{"formula": "trigonal Se", "sg": "P3221", "case": "Te substituting for Se, 5.56% Te", "xc": "r2SCAN+rVV10", "remark": "doubtful: it relaxed to a cell whose proportions differ from the given one's by over 8%", "computed largest Eg near the Fermi energy [eV]": 0.854, "computed energy gap between occupied and unoccupied states [eV]": 0.854, "experiment": "undoped Se (hexagonal, P3121): band gap = 1.74 eV (300 K, direct)"}
{"formula": "NiFe", "sg": "C2/m", "case": "(100) slab, 12.4 Å slab", "xc": "r²SCAN", "remark": "doubtful: it includes the strain energy of another functional's geometry", "γ_surf [J m-2]": 2.09}
{"formula": "ZrTi₂Se₆", "case": "atomically thin sheet", "xc": "PET-MAD-S 1.6 (machine-learned potential)", "remark": "doubtful: the cell and its end members may not have kept one structure", "mixing energy relative to isostructural TiSe₂ and ZrSe₂ sheets [meV atom⁻¹]": 20.46}
{"formula": "ordered Mg₀.₅Zn₀.₅O", "sg": "P4/mmm", "xc": "PBE", "Debye temperature from elastic wave velocities [K]": 641.3}